Within SevenNet-0 (machine-learned potential), SrPd2As2 (I4/mmm, tetragonal) is found to have a formation enthalpy of -0.8 eV atom⁻¹.